Computed values

With DFT (r2SCAN), we obtain for CrTiLiNaSe4 [P2/m, #10] (1 + 1 superlattice) a mean separation ⟨d⟩ between sodium and its 6 closest neighbors of 2.877 Å and a mean separation ⟨d⟩ between lithium and its 6 closest neighbors of 2.815 Å.
With DFT (r2SCAN), we obtain for Zr2Cu2AgNaS6 [C2/m, #12] (2 + 2 superlattice) a mean separation ⟨d⟩ between sodium and its 6 closest neighbors of 2.949 Å and a mean separation ⟨d⟩ between silver and its 6 closest neighbors of 2.916 Å.